Calculated properties

## restructured a-InGaZnO4 with OH groups after adsorption of 3.4 HF molecules per nm², removal of one surface atom as GaF3(g), 1.16 nm² cell
r2SCAN+rVV10 results
remark: not checked against measurements; a rebuilt layer, which a real surface needn't reach; an upper bound; one patch of a glass that a learned potential made
removal energy (at the easiest site found, with any ligands taken from the surface): 4.91 eV

## Si0.5Ge0.5(100), with OH on each dimer's Si and H on its Ge, on alternate sides of the row, etch step (*Ge)(*GeH)(*Si)Si(OH) + H2O(g) + H2O(g) → (*Ge)(*Si)Si(OH)2 + *GeH2 + H2O(g) (H2O breaking the Si-Ge dimer bond, with a second H2O as the proton's relay), at the Si that starts bonded to O at 1.66, Si at 2.36, Ge at 2.40 and Ge at 2.46 Å, whose 2.46 Å bond breaks, 1.22 nm² cell
r2SCAN+rVV10 results
remark: one random arrangement of the alloy; so low a frequency is only rough
lower bound on the transition state's imaginary frequency: 130 cm-1

## pair of neutral Fe and Tc atoms in vacuum, lowest electronic state found, head-on collision, by centre-of-mass energy
scalar-relativistic LDA results
remark: not checked against measurements
distance of closest approach (at 1 eV): 1.470 Å
distance of closest approach (at 3 eV): 1.428 Å
distance of closest approach (at 10 eV): 1.332 Å
distance of closest approach (at 30 eV): 1.191 Å
distance of closest approach (at 100 eV): 0.990 Å
distance of closest approach (at 300 eV): 0.794 Å

## elemental ruthenium (P6_3/mmc), Cl adatom on the (0001) surface, unreconstructed, with the B step (close-packed, with a triangular microfacet), on the vicinal (01-19) surface with terraces 10.5 Å wide on average, between A and B steps in turn, one Cl per 8.1 Å of step, with Cl in the terrace's middle, in an hcp hollow, bonded to 3 Ru of the terrace
PBEsol results
remark: converged only to about 0.04 eV
change in the work function from the clean surface's: -0.08 eV

## vacuum-separated Hf0.5Zr0.5O2 (-111) slab containing 6 cation layers and constructed from the monoclinic structure (space group P21/c), Hf and Zr in alternate planes, bare, doped with 1 Ge for Hf per 44 Å² cell, dopants in the outermost cation layer
r2SCAN+rVV10 results
remark: this method missed its lab check
segregation energy from the film's middle (negative if favorable): -0.724 eV per Ge

## the aqueous cleavage of the Si-H bond of SiH(SiH3)2-H (a cluster model of silicon) by F⁻, 4 further explicit waters, etchant at 1 mol/L, associative path
ωB97M-V/C-PCM//B3LYP-D4 results
remark: this method missed its lab check
Gibbs energy of the reactant complex relative to the separated reactants (25 °C): 38.1 kJ/mol
Gibbs energy of the first transition state relative to the separated reactants (Si-F forms, 25 °C): 68.5 kJ/mol
Gibbs energy of the intermediate relative to the separated reactants (adduct, 25 °C): 49.5 kJ/mol
Gibbs energy of the second transition state relative to the separated reactants (Si-H breaks and H transfer, 25 °C): 110.2 kJ/mol
Gibbs energy of the product complex relative to the separated reactants (25 °C): -13.9 kJ/mol

## otherwise clean Si0.25Ge0.75(001)-2×1, strained to the lattice of Si (−3.0%), reaction Cl* + H* → HCl(g) (recombinative desorption) at the two atoms of one dimer (Si-Cl and Si-H), 2.36 nm² cell
rev-vdW-DF2//r2SCAN+rVV10 results
remark: r2SCAN+rVV10 missed its lab check on barriers; one random arrangement of the alloy; the saddle may be that of another motion
activation barrier: 2.25 eV
reverse barrier (from an intermediate): 1.07 eV
overall barrier (largest rise from any state to a later one, desorption included): 2.52 eV

## one Mo atom on free-standing monolayer 1H-WS2 with a vacancy of one W and three of its S neighbours (cut from the upper face)
HSE06+rVV10 on r2SCAN+rVV10 geometries results
remark: the same calculation in r2SCAN+rVV10 missed its lab check; the top is a crossing of two electronic states
energy relative to the free atom (at the transition state for passing through): -6.57 eV
energy relative to an adatom on the pristine sheet (at the transition state for passing through): -5.77 eV

## hydrogen interstitial (H_i) in a-In-Ga-Zn-O with In:Ga:Zn = 3:1:1, 168-atom sample no. 6
HSE06 (relaxed in HSE06) results
remark: a learned potential made the glass; the activation energy is too high, to judge by measurements
long-range migration barrier from the deepest site (charge +1): 1.48 eV

## V_O defect in amorphous In-Zn oxide, In/Zn = 1/5, 150-atom sample no. 3, Fermi level at the conduction band minimum, against ½O2
HISS results
remark: a learned potential made the glass; not checked against measurements; corrected for the glass's own relaxation
formation energy at the most stable site (charge +2): 2.81 eV

## Al_i in a-SiOCN:H (11% H), charge 0, mean over cells' lowest sites
r2SCAN+rVV10 on r2SCAN geometries results
remark: not checked against measurements; the glass is a bond-switching model
solution energy (against bulk Al): 0.76 eV
solution energy (against a free Al atom): -2.98 eV

## CCHCHCHCO(a) → CCHCCHCO(a) + H(a) on the Co(0001) facet
harmonic transition-state theory on RPBE//rev-vdW-DF2 results
log10 of the forward rate constant in s⁻¹ (200 °C): 7.2
log10 of the forward rate constant in s⁻¹ (300 °C): 8.2
log10 of the forward rate constant in s⁻¹ (400 °C): 9.0
log10 of the backward rate constant in s⁻¹ (300 °C, per site at unit coverages): 8.4

## H-covered Ir(111) at a coverage of 23.6 H atoms/nm², starting from the clean surface, reaction H(g) → H(surface), 0.76 nm² cell
r2SCAN+rVV10 results
remark: this method missed its lab check
mean reaction energy (from zero up to this coverage): -2.75 eV

## zirconium(IV) oxide (Pca2_1), silver substituting for zirconium (Ag_Zr), with the pure elements as reservoirs
rev-vdW-DF2 with HSE06 band edges results
remark: not checked against measurements
formation energy with Fermi level in mid gap: 10.09 eV
most stable charge with Fermi level in mid gap: -2 e

## anatase TiO2:Hf (3 Hf_Ti per 8 f.u.), one quasi-random cell, stress-free, space group P2, the ideal anatase cell's axes a ≤ b
PBEsol on r2SCAN+rVV10 geometries results
remark: not checked against measurements
mean Born effective charge of Hf along a: 5.89 e
mean Born effective charge of Hf along b: 5.89 e
mean Born effective charge of Hf along c: 5.36 e
mean Born effective charge of Ti along a: 6.11 e
mean Born effective charge of Ti along b: 6.11 e
mean Born effective charge of Ti along c: 5.32 e

## Co(acac)2 adsorbed on Co/Si-terminated CoSi2(110), acac: acetylacetonate
detailed balance with unit sticking on r2SCAN+rVV10//rev-vdW-DF2 results
remark: the same calculation in rev-vdW-DF2 missed its lab check on binding energies; may be bound too weakly, as this method favours another spin
log10 of the desorption rate constant in s⁻¹ (200 °C): -13.3
log10 of the desorption rate constant in s⁻¹ (300 °C): -7.3
log10 of the desorption rate constant in s⁻¹ (400 °C): -3.2

## O at the Σ9 (114)[1-10] symmetric tilt grain boundary in bcc Mo, one solute atom per 0.84 nm²
r²SCAN results
remark: not checked against measurements
free-surface segregation energy from an interstitial site in bulk Mo (negative if bound) (solute at its most stable site on either fracture surface): -4.17 eV

## NaAuSn (Pnma), r2SCAN structure, axes b < a < c
LAK + Boltzmann transport with a constant mean free path results
remark: the same calculation in r2SCAN missed its lab check
ordinary weak-field Hall coefficient at 295 K (negative if electron-like) (field along a): 1.83 ×10⁻¹⁰ m³/C
ordinary weak-field Hall coefficient at 295 K (negative if electron-like) (field along b): -4.43 ×10⁻¹⁰ m³/C
ordinary weak-field Hall coefficient at 295 K (negative if electron-like) (field along c): -4.38 ×10⁻¹⁰ m³/C
ordinary weak-field Hall coefficient at 295 K (negative if electron-like) (averaged over directions): -2.33 ×10⁻¹⁰ m³/C

## the reaction AlH3(N(CH3)3)* → AlH2(N(CH3)3)* + H* on Al-terminated RuAl(100) precovered with 1.9 tmm per nm², 1.07 nm² cell, tmm: trimethylenemethane
r2SCAN+rVV10//rev-vdW-DF2 results
remark: the same calculation in rev-vdW-DF2 missed its lab check on clean surfaces' barriers
activation barrier from the adsorbed reactant: 1.02 eV
energy of the transition state relative to the gas-phase reactant: -1.33 eV
energy of the transition state less that on the clean surface, both relative to the gas: -0.01 eV

## gas-phase dissociative ionization e⁻ + GaMe2Et → GaMe2 + C2H5⁺ + 2 e⁻
CCSD(T)//ωB97X-D3(BJ) results
remark: not checked against measurements
thermochemical threshold energy at 0 K: 11.17 eV

## diamond cubic elemental silicon (Fd-3m), substitutional chromium (Cr_Si), charge -1, spin 3/2, about C3v symmetry, nucleus: Si with 3 Si at 2.32 to 2.36 Å and 1 Cr at 2.43 Å, 2.43 Å from the atom with the most spin, mean of 3 alike
HSE06 results
remark: the isotropic part lacks core polarization
isotropic ²⁹Si hyperfine coupling a: 68.3 MHz
axial ²⁹Si hyperfine coupling b (A∥ = a + 2b): 5.57 MHz

## gas-phase ion-pair formation e⁻ + InH3(NCMe) → InH2(NCMe)⁺ + H⁻ + e⁻, NCMe: acetonitrile
PBE0-D3(BJ)//ωB97X-D3(BJ) results
remark: not checked against measurements
thermochemical threshold energy at 0 K: 7.77 eV

## diffusion of the Ni self-interstitial along the coincidence interface of Pnma NiSi(010) with two sheets of graphene, matched at 4:21 surface cells, rotated by 12.6°, graphene strained by 2.4% and 1%
rev-vdW-DF2 results
remark: the same calculation in r2SCAN missed its lab check; an idealized interface; a path might leave an antisite behind
migration barrier (along [100]): 0.85 eV
migration barrier (along [00-1]): 0.85 eV
migration barrier in the easiest direction minus the bulk's: -1.14 eV
migration barrier in the easiest direction minus the bulk's, plus the segregation energy: -2.27 eV

## atomic F adsorbate on the RhAl (110) facet terminated by both Al and Rh, 1.3 F atoms/nm², most stable site
rev-vdW-DF2 results
remark: has an imaginary mode, so a lower structure may lie near
imaginary vibrational frequency of F in the fixed host (lowest of three modes): 126 cm⁻¹
imaginary vibrational frequency of F in the fixed host (middle of three modes): 116 cm⁻¹
vibrational frequency of F in the fixed host (highest of three modes): 543 cm⁻¹

## amorphous In-Ga-Zn-O (In:Ga:Zn = 10:1:1), O atom (bonded to 3 In; 3.48 Å from the defect) at an O vacancy holding one H (charge -1; as H on metal; the missing O was bonded to 4 In; nearest metals In at 2.2 Å, In at 2.4 Å, In at 2.5 Å, In at 2.6 Å and In at 2.6 Å)
HSE06 on r2SCAN geometries results
remark: such values missed their lab check; a learned potential made the glass; it may ionize in a larger cell; metals trap two of the electrons, and in HSE06 such forms are almost never as stable as charge +1
quadrupole coupling C_Q of ¹⁷O: 6.50 MHz

## an N dangling bond (backed by three Ga) near the interface of HfO2 on GaN(0001), 1.1 Å into the GaN from interface 2, the N face, (000-1), of GaN against HfO2, total charge 0, reaction: N• + H2 → N-H + H
LC-ωPBE results
remark: one path at one site in one model; the released atom ends up bonded, not free; may include a change elsewhere in the stack; not checked against measurements
energy of the transition state relative to the neutral dangling bond alone and H2 in the gas: 0.85 eV
energy of the final state relative to the neutral dangling bond alone and H2 in the gas: -0.60 eV
reaction energy from separated reactants to separated products: -0.16 eV

## the gas-phase dissociative ionization e⁻ + ZrCl3(StBu) → ZrCl3 + StBu⁺ (rearranged) + 2 e⁻
PBE0-D3(BJ)//ωB97X-D3(BJ) results
remark: not checked against measurements
thermochemical threshold energy at 0 K: 9.92 eV

## gas-phase negative ion formation via e⁻ + WO2S → WO2⁻ + S
CCSD(T)//ωB97X-D3(BJ) results
remark: not checked against measurements; spin-contaminated
thermochemical threshold energy at 0 K: 2.33 eV

## RuH2(PF3)3_ads → RuH(PF3)3_ads + H_ads step on the Ru/Si-terminated surface of CsCl-type RuSi(110)
harmonic transition-state theory on optB88-vdW//rev-vdW-DF2 results
remark: the same calculation in rev-vdW-DF2 missed its lab check on barriers
log10 of the forward rate constant in s⁻¹ (200 °C): 9.1
log10 of the forward rate constant in s⁻¹ (300 °C): 9.9
log10 of the forward rate constant in s⁻¹ (400 °C): 10.4
log10 of the backward rate constant in s⁻¹ (300 °C, per site at unit coverages): 7.5

## O-deficient, Gd-doped monoclinic ZrO2 (P21/c), 6.25% of cation sites holding Gd and 1.56% of O sites empty for charge neutrality, clamped to the polar phase's (001) plane at +3% biaxial strain, in its own lowest orientation, one quasi-random Zr30Gd2O63 cell
LDA results
remark: not checked against measurements
energy relative to the polar Pca21 film: -94.0 meV per formula unit

## model native oxide of Cu: Cu2O(100), bridging OH coverage 5.6 per nm², bis(ethylcyclopentadienyl)ruthenium adsorbed on a full inhibitor layer of acetic acid (bound by AcOH + OH* → C2H3O2* + H2O; 5.6 per nm²), less one molecule per cell,, 1.43 nm² cell
transition-state theory on r2SCAN+rVV10 results
remark: not checked against measurements; with estimated vibrations
Arrhenius activation energy of molecular desorption (250 °C): 0.63 eV
log10 of the prefactor of molecular desorption in s⁻¹ (250 °C): 18.2
log10 of the rate constant of molecular desorption in s⁻¹ (150 °C): 10.7
log10 of the rate constant of molecular desorption in s⁻¹ (250 °C): 12.2

## Li-doped antipolar orthorhombic Pbca ZrO2 with 6.25% Li on the cation sites and 4.69% charge-compensating O vacancies on the O sites, stress-free, one quasi-random Zr30Li2O61 cell
LDA results
remark: not checked against measurements
energy relative to the monoclinic phase: 29.8 meV per formula unit